Computed values

According to r2SCAN meta-GGA, the C-Te pair (CSi–TeSi) in Si (defect charge 0, point group C3v) has an average C–Si bond length (3 bonds of the defect C, 64-site supercell, single k-point) of 1.880 Å and a total spin magnetic moment of 0 Bohr magnetons.